Formula	Case	Method	Remark	Result
amorphous In-Zn mixed oxide with a molar In-to-Zn ratio of 2:1	In atom (bonded to 5 O; to 6 O without the defect; 2.45 Å from the defect) at an O vacancy holding two H (charge +2; as one H on metal and a hydroxyl; the missing O was bonded to 4 In; nearest metals In at 1.9 Å, In at 2.0 Å, In at 2.4 Å, In at 2.6 Å and In at 3.3 Å)	LAK on r2SCAN geometries	such values missed their lab check, which had only other elements; a learned potential made the glass; includes a lasting rearrangement of the glass	C_Q (e²qQ/h) of ¹¹⁵In 268 MHz
amorphous In2O3 (a-In2O3)	In atom (bonded to 6 O; 2.89 Å from the defect) at interstitial H (charge -1; as H on metal; nearest metals In at 1.8 Å, In at 2.0 Å, In at 2.9 Å, In at 3.1 Å and In at 3.1 Å)	HSE06 on r2SCAN geometries	such values missed their lab check, which had only other elements; a learned potential made the glass; usually not the lowest form at this charge; includes a lasting rearrangement of the glass; the sign means little, as η is near 1	C_Q (e²qQ/h) of ¹¹⁵In 134 MHz
amorphous indium gallium zinc oxide with an atomic ratio of In:Ga:Zn = 2:3:1	In atom (bonded to 6 O; to 5 O without the defect; 2.99 Å from the defect) at interstitial H (charge +1; as a hydroxyl; nearest metals Zn at 2.3 Å, Zn at 2.4 Å, Ga at 2.4 Å, Ga at 2.5 Å and In at 3.0 Å)	HSE06 on r2SCAN geometries	such values missed their lab check, which had only other elements; a learned potential made the glass; the sign means little, as η is near 1	C_Q (e²qQ/h) of ¹¹⁵In 137 MHz
amorphous In-Ga mixed oxide with a molar In-to-Ga ratio of 1:1	In atom (with a share of the trapped electrons; neighbours O at 2.20, 2.27, 2.37 and 2.40 Å; nearest metal Ga at 3.19 Å; 1.95 Å from the defect) at an O vacancy (charge 0; the missing O was bonded to 2 In and 2 Ga; nearest metals In at 2.0 Å, Ga at 2.0 Å, Ga at 2.4 Å, In at 2.9 Å and In at 3.4 Å)	DFT-r2SCAN	such values missed their lab check, which had only other elements; a learned potential made the glass	C_Q (e²qQ/h) of ¹¹⁵In 160 MHz; quadrupolar asymmetry 0.51